First-principles data

With RPBE//r2SCAN+rVV10, we obtain for the reaction N-H* + Zr(MeCp)2Me(OMe) → N-Zr(MeCp)2(OMe)* + CH4 (first ligand exchange) on β-phase Si3N4(0001) at coverages of 6.0 NH2 nm⁻² and 6.0 NH nm⁻² (1.50 nm² surface cell) (remark: r2SCAN+rVV10 missed its lab check on barriers) an activation energy from the adsorbed state of 2.38 eV, a barrier height measured from the separated reactants of 2.80 eV, a ΔE‡_rev (adsorbed products → TS) of 2.19 eV and an effective barrier with desorption included (largest climb from any state to a later one along the reaction path) of 2.80 eV.

With DFT-r2SCAN, we obtain for scandium trialuminide (Al3Sc) (No. 221) (L1_2 structure, uniaxial strain normal to (110), lateral lattice fixed) (remark: past the first instability in r2SCAN) a volumetric strain at a tensile strain of 42% of 42.0 %.

Calculations on the rupture of the Ta–N bond of TaO(OH)2-NHTaO(OH)2 (a molecular model of the oxidised surface of tantalum nitride) by the HF2⁻ anion in water (explicit solvation by 3 further H2O, 1 mol dm⁻³ etchant, mechanism in which the metal first coordinates the new ligand) with LC-ωPBE-D3(BJ)/SMD//B3LYP-D4 (remark: this method missed its lab check; includes the metal's uptake of water; the metal may hold too few waters; forms with a further bridge, which can be much lower, were left out) yield a free energy of the Ta–F bond-forming transition state TS1 relative to the isolated reactants at 25 °C of -103.3 kJ mol⁻¹, a free energy of intermediate 1 (bond not yet cleaved, new ligand other than water bound to the metal) at 25 °C with respect to the separated reactants of -163.5 kJ mol⁻¹, a Gibbs energy change from the separated reactants to transition state 2 (formation of the Ta–F bond accompanied by hydrogen transfer) at 25 °C of -124.2 kJ mol⁻¹, a G(INT2) − G(separated reactants) at 25 °C (bond intact, new non-aqua ligand on the metal) of -187.5 kJ mol⁻¹ and a free energy of the third transition state (Ta-N bond breaking) with respect to the isolated reactants at 25 °C of -135.5 kJ mol⁻¹.

With DFT-r2SCAN, we obtain for an O atom (bonded to 3 Zn; 2.81 Å from the defect) at an O vacancy holding one H (charge +1; as H on metal; the missing O was bonded to 4 Zn; nearest metals Zn at 1.9 Å, Zn at 2.0 Å, Zn at 2.1 Å, Zn at 2.1 Å and Zn at 3.5 Å) in amorphous In-Zn oxide (In:Zn = 1:5) (remark: not checked against measurements; a learned potential made the glass; without the cell's charged background, about 0.2 eV higher per unit of positive charge; with the core hole its sign may differ) an O 1s XPS binding energy shift (initial-state approximation) referenced to the mean of all O sites in the defect-free film of -0.15 eV and an initial-state O 1s core-level shift (CLS) from the same atom's binding energy in the pristine structure of 0.33 eV.

With DFT-r2SCAN, we obtain for Sn on Ga's site at the perfect screw dislocation in GaAs (F-43m) (Burgers vector 1/2⟨110⟩, line along ⟨110⟩, core structure: glide set, reconstructed with a double period, one defect per 16.0 Å of line) (remark: not checked against measurements) a charge transition level ε(+1/0) at the dislocation core, relative to the bulk VBM of 0.52 eV.

With DFT-r2SCAN, we obtain for Fe on the Mo site (Fe_Mo) in molybdenum mononitride (MoN) (No. 62) (remark: not checked against measurements; the perfect host can distort, which makes this less sure) a heat of solution of iron (references: bulk Fe and bulk Mo) of 1.02 eV.

With r2SCAN+rVV10, we obtain for a 3-atom Re cluster on α-cristobalite SiO2(101) with 4.9 F per nm² (lowest form found, unreacted with the surface) (remark: this method missed its lab check; rests on an intact structure that is metastable against reacting with the surface) an average adatom–adatom binding energy per atom of the cluster, isolated-adatom reference (positive = attractive) of 2.33 eV, an E/atom above the bulk metal of 5.45 eV and a binding energy per atom relative to free atoms (positive = bound) of 2.51 eV.

With PBEsol (partly with r2SCAN force constants) + T-matrix and Boltzmann transport, we obtain for Re on the Si site (Re_Si) in 3C-silicon carbide (defect conc. 1E20/cm3, q = +1, 2 unpaired e⁻, excl. free-carrier scattering) (remark: the same calculation in r2SCAN missed its lab check on dopants that give free carriers; the defect's scattering is probably a little low; leaves out scattering by the defect's spin or reorientation) a mean defect scattering rate of 2 THz phonons of 5.4 ns⁻¹, a mean defect scattering rate of 3 THz phonons of 210 ns⁻¹, a mean defect scattering rate of 4 THz phonons of 360 ns⁻¹, a mean defect scattering rate of 6 THz phonons of 69 ns⁻¹, a mean defect scattering rate of 8 THz phonons of 82 ns⁻¹ and a mean defect scattering rate of 12 THz phonons of 90 ns⁻¹.

Calculations on an H atom (neighbours In at 1.87 Å (which has 5 O), In at 1.92 Å (5 O); nearest O at 2.31 and 2.58 Å) at an O vacancy with one H 3.2 Å away (charge 0; as H on metal; the missing O was bonded to 4 In; the metals nearest to the vacant site are In at 1.9 Å, In at 2.0 Å, In at 2.4 Å, In at 3.8 Å and In at 3.8 Å) in In-Ga-O in the amorphous phase (In:Ga at. ratio 3:1) with DFT-r2SCAN (remark: not checked against measurements; a learned potential made the glass; it may ionize in a larger cell; this form is never the stable one in HSE06) yield an isotropic ¹H HFCC of 27 MHz, a weakest principal hyperfine coupling to the hydrogen-1 nucleus of 25.9 MHz, a ¹H A-tensor principal value (middle by absolute value) of 26.3 MHz and a principal value of A(¹H) with the largest magnitude of 28.9 MHz.

Calculations on PdSi (Pnma) with DFT-r2SCAN (remark: not checked against measurements) yield a bulk ballistic conductance per unit area along [100] at 300 K of 0.605 ×10¹⁵ S/m².

With DFT-HSE06, we obtain for Hg on the In site (Hg_In) in cubic indium oxide (6-coordinate In site, mean In–O bond length 2.19 Å, spin-only moments 1 μB (charge 0) and 0 μB (charge -1)) (remark: such values missed their lab check) a ΔE_rel at q = 0, initial geometry q = -1 of 0.77 eV, a Huang–Rhys factor in charge state 0, starting from the geometry of charge state -1 of 19, a ħΩ (charge 0, 0/-1 configuration coordinate) of 35 meV, a ΔE_rel at q = -1, initial geometry q = 0 of 0.89 eV, a Huang–Rhys factor in charge state -1, starting from the geometry of charge state 0 of 23 and a ħΩ (charge -1, 0/-1 configuration coordinate) of 35 meV.

Calculations on the reaction SiH3CH3* → SiH2CH3* + H* on Si-terminated Mo3Si(110) precovered with 17.0 O per nm² (1.35 nm² cell) with harmonic transition-state theory on RPBE//rev-vdW-DF2 (remark: the layer has a lower arrangement that the search missed; the surface itself rearranges; counts from the reactant's rearranged layer; the top may be too high, as its layer is in a higher form than the reactant's; the search may have missed a lower arrangement of the layer; may include a further rebuilding of the surface) yield a common logarithm of the reaction probability per surface collision from the gas phase at 300 °C, layer blocking not included of -17.6.

Calculations on sigma-9 (114)[1-10] symmetric tilt grain boundary in bcc W containing Ti (solute at the W site with the most free volume, 1 atom per 0.85 nm²) with DFT-r2SCAN (remark: this method missed its lab check) yield an energy of the segregated solute minus that of the solute on a substitutional site in bulk W of -0.48 eV.

Calculations on one Ar atom captured by the Ti monovacancy in TiAlN2 (No. 141) (nearest neighbours of Ar: 6 N, 7 Ti, 5 Al, one Al displaced from its lattice site to an Ti site) with DFT-r2SCAN yield a nearest Ar–N separation of 2.33 Å, a nearest Ar–Ti separation of 2.68 Å, a nearest Ar–Al separation of 2.88 Å and an off-center displacement of Ar from the vacancy at the nearest ideal Al site of 0.12 Å.

Calculations on Hf_Mo–H_ad defect pair in a free-standing trigonal-prismatic (2H) MoTe2 monolayer with DFT-HSE06 (remark: the same atoms are lower as another defect; such sites, shapes and spins missed their lab check) yield a H–Hf bond length to the nearest neighbor (q = -1) of 1.97 Å and a H Bader charge, charge state -1 of -0.24 e.

With LAK on r2SCAN geometries, we obtain for an O atom (bonded to 1 In, 1 Ga and 1 Zn; 2.98 Å from the defect) at an O vacancy (charge 0; the missing O was bonded to 2 In and 1 Ga; nearest metals In at 1.4 Å, In at 2.3 Å, Ga at 2.4 Å, In at 3.1 Å and Zn at 3.2 Å) in amorphous InGaZnO4 generated with a cooling rate of 3 K/ps (remark: such values missed their lab check; a learned potential made the glass) a ¹⁷O C_Q of -3.97 MHz.

Calculations on a free-standing wire, 0.81 nm across and running along [0001], of Pt2Al3 (No. 164) (modeled as a periodic Al10Pt7 cell of 17 atoms) with RPBE on rescaled r2SCAN geometries (remark: this method missed its lab check on elements' work functions) yield an electron work function of 4.37 eV.

Calculations on Ta impurity in the (111) Σ7 twist grain boundary of FCC Cu (solute at the Cu site with the most free volume, 1 atom per 1.16 nm²) with DFT-r2SCAN (remark: this method missed its lab check) yield an energy of the segregated solute minus that of the solute on a substitutional site in bulk Cu of -0.34 eV.

Calculations on a C atom (bonded to 2 H, O and C) of intact adsorbed EtOH on pristine am-HfO2 surface (surface coverage 0.84 nm⁻²) with r2SCAN ΔSCF on r2SCAN+rVV10 geometries (remark: its lab check passed, but had no case like this; one small patch, and a learned potential made the glass; at best metastable, as a reacted form is lower) yield a C 1s core ionization energy (relative to the vacuum level of the surface with no adsorbate, calibrated using one experimental peak) of 291.95 eV.

With DFT-HSE06, we obtain for threefold-coordinated Si with back bonds to one Ge, one O and one Si near the interface of HfO2/SiO2 on Si-strained Si0.75Ge0.25(001) (0.6 Å into the Si0.75Ge0.25 from interface 1, the upper (001) face of Si0.75Ge0.25 against SiO2, total charge -1, reaction: Si-H + H in a bond of the channel → bare Si + H2) (remark: one path at one site in one model; the bonds that change differ from those named; only one step of a longer route, starting from an intermediate; this method missed its lab check) an energy of the initial state relative to the neutral dangling bond alone, H2 in the gas and an electron at the conduction edge of Si0.75Ge0.25 of -0.44 eV and an energy of the transition state relative to the neutral dangling bond alone, H2 in the gas and an electron at the conduction edge of Si0.75Ge0.25 of 0.79 eV.

With PBEsol ΔSCF on r2SCAN+rVV10 geometries, we obtain for a surface Ti atom (bonded to 7 Si, and to O of the adsorbate; 0.1 Å below the adsorbate-free surface's top heavy atom; one of 2 alike) beside reacted SO2 (split into 2 × O (on Si and Ti) and S (on Si and Ti)) on bare C54-TiSi2(001) (coverage 0.64 per nm²) (remark: its lab check passed, but had no case like this; the thin slab distorts; the surface is metastable, as it has a lower form; other products may be lower) a titanium 2p3/2 core-electron binding energy shift (ΔCEBE) from the same level in the substrate of 0.47 eV.

With DFT-r2SCAN, we obtain for an In atom (bonded to 5 O; 3.94 Å from the defect) at an O vacancy holding two H (charge +2; as one H on metal and a hydroxyl; the missing O was bonded to 1 In and 2 Ga; nearest metals Ga at 1.9 Å, In at 2.1 Å, Ga at 2.5 Å, In at 3.1 Å and Ga at 3.5 Å) in amorphous In-Ga-Zn oxide (In:Ga:Zn = 2:3:1) (remark: such values missed their lab check, which had only other elements; a learned potential made the glass) a ¹¹⁵In C_Q of 219 MHz and a η (EFG) of 0.47.

With DFT-r2SCAN, we obtain for the O_i-S_i defect pair in copper dialuminide (CuAl2) (No. 140) (θ-phase supercell with 96 lattice sites, O–S distance 2.84 Å, 2 shared host neighbours, 4 Al around O and 4 around S) (remark: not checked against measurements; the lone S has another site of nearly the same energy; may not be converged with the k-mesh) a binding energy Eb (positive values indicate an attractive interaction) of 0.013 eV.

With HSE06 on r2SCAN+rVV10 geometries, we obtain for monolayer GaSe-type AlTe on a polar monolayer of α-In2Se3-type In2S3 (1×1 on 1×1 cells, the polar layer strained to fit, the polar layer's dipole towards GaSe-type AlTe, which lies on its fourfold side) (remark: not checked against measurements) an E_VBM − E_vac (top-side vacuum, k at 0.19 of Γ→K) of -5.713 eV, a layer 1 contribution to the VBM (layers counted from the bottom) of 12 %, a layer 2 contribution to the VBM (layers counted from the bottom) of 88 %, a zone-center conduction-band minimum (CBM) measured from the upper-surface vacuum level of -4.349 eV, a layer 1 character of the conduction-band minimum (bottom layer = 1) of 89 % and a layer 2 character of the conduction-band minimum (bottom layer = 1) of 11 %.

Calculations on an O atom (bonded to 3 In; 2.72 Å from the defect) at interstitial H (charge +1; as a hydroxyl; nearest metals Ga at 2.4 Å, In at 2.6 Å, Ga at 2.7 Å, In at 2.7 Å and Ga at 2.8 Å) in In-Ga-O in the amorphous phase (In:Ga at. ratio 2:1) with LAK on r2SCAN geometries (remark: such values missed their lab check; a learned potential made the glass) yield a ¹⁷O C_Q of 2.29 MHz.

Calculations on the aqueous conversion of [Ce(C3H3O4)(H2O)7]³⁺ (tricapped trigonal prismatic, singlet, ligand bound by 2 carboxyl O, protonated at carboxyl O) to [Ce(C3H4O4)(OH)(H2O)6]³⁺ (square antiprismatic, singlet, ligand bound by 1 carboxyl O, protonated at carboxyl O ×2) (balanced by liquid water; ligand, in any protonation state: malonate) with PBE0-D3(BJ)/SMD//B3LYP-D4 with no outer waters (remark: not checked against measurements) yield a standard ΔG at 25 °C of 0.0 kJ mol⁻¹.

Calculations on a free-standing 3.12 nm thick (001) film of WSi2 (I4/mmm) (24 atomic layers, both faces Si-terminated and cut 1.29 Å above the next W layer, 300 K, current along [010]) with DFT-r2SCAN (remark: not checked against measurements) yield a ballistic conductance per unit width G/W of 8.01 G₀/nm, a ballistic conductance per unit area of 0.199 ×10¹⁵ S/m², a specific ballistic conductance (G/A) divided by its bulk value of 1.54 and a CRTA conductivity divided by the bulk value at identical τ of 1.26.

Calculations on a Ga atom (bonded to 5 O; 3.24 Å from the defect) at an O vacancy (charge +2; the missing O was bonded to 3 Ga; nearest metals Ga at 1.8 Å, Ga at 2.5 Å, Ga at 2.5 Å, Ga at 2.5 Å and Ga at 3.1 Å) in Ga2O3 in the amorphous state with DFT-r2SCAN (remark: such values missed their lab check; a learned potential made the glass; includes a lasting rearrangement of the glass; the sign means little, as η is near 1) yield a ⁷¹Ga quadrupolar coupling constant C_Q of 15.8 MHz and a η (EFG) of 0.96.

Calculations on the reaction Ru(dmbd)(CO)3* → Ru(CH3C(CH2)C(CH2)CH2)(CO)3* + H* on Ru(10-15) precovered with 5.9 O per nm² (1.69 nm² cell, dmbd: 2,3-dimethylbutadiene) with optB88-vdW//rev-vdW-DF2 (remark: the same calculation in rev-vdW-DF2 missed its lab check on clean surfaces' barriers; the barrier may be too high, as the path starts above the reactants' lowest state; the layer rearranges into a higher form than its reference, and a lower one may exist; the search may have missed a lower arrangement of the layer; the clean surface was searched harder than the layer; it binds differently on the clean surface) yield a transition-state energy relative to that on the clean surface, both referenced to the gas phase of 2.28 eV.

Calculations on a neutral Ga atom on Si's site in hydrogen-terminated 4H-SiC(11-20) surface (1.07 nm² surface cell) with HSE06-D3(BJ)//r2SCAN+rVV10 (remark: its k-points omit Γ, so the gap may be too wide) yield a calculated gap of the thin slab including surface states, with Ga in the top atomic layer of 0.80 eV, an E_HOMO − E_vac of the slab with Ga in the top atomic layer of -5.87 eV, a vacuum-aligned LUMO of the slab with gallium in the top atomic layer of -5.07 eV, a calculated gap of the thin slab with its surface states (with Ga in the top atomic layer, without that site's H) of 3.53 eV, a highest occupied level of the slab (with Ga in the top atomic layer, without that site's H, relative to vacuum) of -5.68 eV and a lowest unoccupied level of the slab (with Ga in the top atomic layer, without that site's H, relative to vacuum) of -2.15 eV.

Calculations on vacancy-mediated migration of Ca in dimolybdenum carbide (Mo2C) (No. 60) (replacing molybdenum, paired with a molybdenum vacancy, with a < c < b) with RPBE on r2SCAN geometries (remark: the same calculation in r2SCAN missed its lab check) yield an extrinsic diffusion activation energy (fixed vacancy concentration) of 2.39 eV.

With harmonic transition-state theory on rev-vdW-DF2, we obtain for the reaction Ni(iPr-amd)2* → Ni(iPr-amd)* + iPr-amd* on Ni/Si-terminated NiSi(111) precovered with 2.6 H per nm² (1.54 nm² cell, iPr-amd: N,N'-diisopropylacetamidinate) (remark: this method missed its lab check on clean surfaces' barriers; the layer rearranges into a higher form than its reference, and a lower one may exist; may be too fast, as any rise to the separated fragments isn't counted) a log10(kf/s⁻¹) at 200 °C of 11.7, a log10(kf/s⁻¹) at 300 °C of 11.8, a log10(kf/s⁻¹) at 400 °C of 12.0 and a common logarithm of the reaction probability per surface collision from the gas phase at 300 °C, layer blocking not included of 0.0.